First-principles data

[DFT (PBEsol)] Cd4HgS3Te2 (R3m): lowest ω_opt(Γ) (< 0 if imaginary) = 20.08 cm-1
[DFT (PBEsol)] GaLiSSe (I2_12_12_1): lowest ω_opt(Γ) (< 0 if imaginary) = 83.06 cm-1, average ε∞ = 5.550, long-wavelength refractive index n∞ averaged over polarisation directions = 2.356
[DFT (PBEsol)] cubic double perovskite AlO6Sr2Ta, +1.2% uniaxial strain along [001]: lowest ω_opt(Γ) (< 0 if imaginary) = -63.15 cm-1
[DFT (PBEsol)] AgAlSe2 (P-4m2), +0.75% biaxial strain in the (001) plane: lowest ω_opt(Γ) (< 0 if imaginary) = 45.09 cm-1, average lattice thermal conductivity at 300 K = 1.899 W m-1 K-1, κL perpendicular to c at 300 K = 2.223 W m-1 K-1, c-axis phonon thermal conductivity κph at T = 300 K = 1.252 W m-1 K-1, direction-averaged lattice contribution to the thermal conductivity at 300 K with every element isotopically pure = 1.909 W m-1 K-1
[DFT (PBEsol)] B6NbTa2 (P6/mmm): lowest ω_opt(Γ) (< 0 if imaginary) = 149.1 cm-1, e-ph resistivity at 300 K (I ∥ ab) = 10.10 micro-ohm cm, phonon-limited resistivity along the c axis at 300 K = 10.00 micro-ohm cm, electron-phonon mass enhancement parameter λ = 0.786, electronic mean free path ℓ at 300 K = 6.682 nm
[PET-OMat-S (machine-learned potential)] CaLuZn4 (F-43m): lowest ω_opt(Γ) (< 0 if imaginary) = 95.91 cm-1
[r2SCAN meta-GGA] AlPdYZn2 (Imm2): lowest ω_opt(Γ) (< 0 if imaginary) = 93.17 cm-1
[DFT (PBEsol)] two-layer pseudowollastonite (CaO3Si), -1% biaxial strain in the (001) plane: lowest ω_opt(Γ) (< 0 if imaginary) = 73.01 cm-1, average ε∞ = 2.925, long-wavelength refractive index n∞ averaged over polarisation directions = 1.710 [experimental value: unstrained CaO3Si (pseudowollastonite, C2/c): refractive index 1.611 (at 589 nm)]
[r2SCAN meta-GGA] c-In2O3: lowest ω_opt(Γ) (< 0 if imaginary) = 98.11 cm-1, average ε∞ = 4.317, long-wavelength refractive index n∞ averaged over polarisation directions = 2.078, birefringence Δn (ne − no) = 0.000 [experimental value: electronic permittivity 4.08 (single crystal), refractive index 2.043 (single crystal, at 800 nm)]
[HISS] InTe (Fm-3m), -1% uniaxial strain along [111]: lowest ω_opt(Γ) (< 0 if imaginary) = 74.60 cm-1
[DFT (PBEsol)] RbSbZn (F-43m): lowest ω_opt(Γ) (< 0 if imaginary) = 108.3 cm-1
[r2SCAN meta-GGA] CoP (I4_1md): lowest ω_opt(Γ) (< 0 if imaginary) = 111.1 cm-1
[HSE06 hybrid DFT] Cu5SbZr (P4/mmm): lowest ω_opt(Γ) (< 0 if imaginary) = 23.63 cm-1
[optB86b-vdW] Ni2Ti (Fd-3m): lowest ω_opt(Γ) (< 0 if imaginary) = -42.46 cm-1
[PET-OMAD-S (machine-learned potential)] CdSe2Te2Zn3 (Cm): lowest ω_opt(Γ) (< 0 if imaginary) = 36.31 cm-1
[HISS] α-SSn (Pnma), -1.5% biaxial strain in the (001) plane: lowest ω_opt(Γ) (< 0 if imaginary) = 43.80 cm-1
[DFT (PBEsol)] Fe3Ga (Immm), +2% uniaxial strain along [010]: lowest ω_opt(Γ) (< 0 if imaginary) = 124.8 cm-1
[DFT (PBEsol)] BeO (F-43m), +1.5% biaxial strain in the (001) plane: lowest ω_opt(Γ) (< 0 if imaginary) = 698.1 cm-1, average ε∞ = 3.140, average lattice thermal conductivity at 300 K = 391.7 W m-1 K-1, κL perpendicular to c at 300 K = 393.0 W m-1 K-1, c-axis phonon thermal conductivity κph at T = 300 K = 389.1 W m-1 K-1, direction-averaged lattice contribution to the thermal conductivity at 300 K with every element isotopically pure = 401.9 W m-1 K-1 [experimental value: unstrained BeO (P63mc): electronic permittivity 2.95 (square of refractive index), thermal conductivity 220 W/(m K), thermal conductivity 240 W/(m K) (99.5% pure ceramic); unstrained BeO (bromellite, P63mc): thermal conductivity 370 W/(m K) (in the basal plane)]
[PET-MAD-S 1.6 (machine-learned potential)] AlBGa3P5 (R3m): lowest ω_opt(Γ) (< 0 if imaginary) = 64.68 cm-1
[DFT (PBEsol)] Cu8PdPt (P4/m), on the lattice of Ir8PdPt: lowest ω_opt(Γ) (< 0 if imaginary) = 75.82 cm-1
[optPBE-vdW] CTa2Zr (Cmmm), -1% biaxial strain in the (001) plane: lowest ω_opt(Γ) (< 0 if imaginary) = 104.4 cm-1
[DFT (PBEsol)] CdMg3SSeTe2 (Cm), at 1 GPa: lowest ω_opt(Γ) (< 0 if imaginary) = 49.77 cm-1, average ε∞ = 5.725, long-wavelength refractive index n∞ averaged over polarisation directions = 2.393
[PET-OMat-S (machine-learned potential)] Ba3SrTa2O9 (P-3m1), +1.2% biaxial strain in the (10-10) plane: lowest ω_opt(Γ) (< 0 if imaginary) = -77.96 cm-1
[MACE-MPA-0 (machine-learned potential)] Ti4CuAg (P4/mmm), on the lattice of Ti4AuAg: lowest ω_opt(Γ) (< 0 if imaginary) = 69.02 cm-1